{"formula": "cubic YSc₃Fe", "sg": "Pm-3m", "xc": "DFT-r2SCAN", "heat of formation [eV atom⁻¹]": 0.12}
{"formula": "hexagonal Ba₂Zn₂Sb₂O", "sg": "P6₃/mmc", "xc": "r2SCAN+rVV10", "heat of formation [eV atom⁻¹]": -1.35}
{"formula": "orthorhombic RbKHI₃", "sg": "Cmcm", "xc": "r2SCAN+rVV10", "heat of formation [eV atom⁻¹]": -1.09}
{"formula": "tetragonal IrCuZnGa", "sg": "I-4m2", "xc": "DFT-r2SCAN", "heat of formation [eV atom⁻¹]": -0.27}